Computed values

* TaNbV2O10 in Pm: HSEsol computed band gap 2.78 eV
* WMoO4 in Cm, sheet, 3 layers: r2SCAN+D3(BJ) ionization potential 6.47 eV
* boron monoarsenide in P-6m2, 2D slab, 2 monolayers: HSE06@PBE electron affinity 4.08 eV
* ordered Al0.6In0.4As0.6Sb0.4 in Cm: DFT (PBEsol) formation energy -0.21 eV/atom
* ordered BiSbSe0.5Te2.5 in C2/m: PBE+D3(BJ) (remark: without LO-TO splitting) highest zone-center phonon 161 cm-1
* Cu3O4 in Fd-3m: DFT (PBE) magnetic moment 0.33 μB/atom
* rock-salt carborundum(001) surface in Fm-3m, d_slab = 12.2 Å: DFT-LDA density of states within about 0.2 eV of the Fermi level 0.228 states/eV per atom
* ZrTiSi4 in Pmmn, (010) surface, 3.6 Å film: PBE+rVV10L computed band gap 0.00 eV